First-principles data

Calculations on a Σ17(410) grain boundary in Mo with PET-MAD (a learned potential) yield a boundary energy γ of 1.85 J/m2 and an excess volume of 0.190 angstrom.
Calculations on a (10-14)-plane grain boundary in elemental Ru with r2SCAN yield a boundary energy γ of 1.83 J/m2, an excess volume of 0.202 angstrom and an area-specific resistance (ASR) of 0.5944 fΩ m².
Calculations on a Σ5 twist (100) grain boundary in Rh with PET-MAD (a learned potential) yield a boundary energy γ of 1.10 J/m2 and an excess volume of 0.268 angstrom.
With r2SCAN, we obtain for a Σ3(111) grain boundary in Cu a boundary energy γ of 0.0301 J/m2, an excess volume of 0.00918 angstrom and an area-specific resistance (ASR) of 0.02888 fΩ m².
With PET-MAD (a learned potential), we obtain for the Σ13(320) GB of Ir (structure II) a boundary energy γ of 1.74 J/m2 and an excess volume of 0.422 angstrom.
Calculations on the Co Σ9(114) grain boundary with PET-MAD (a learned potential) yield a boundary energy γ of 1.12 J/m2 and an excess volume of 0.0639 angstrom.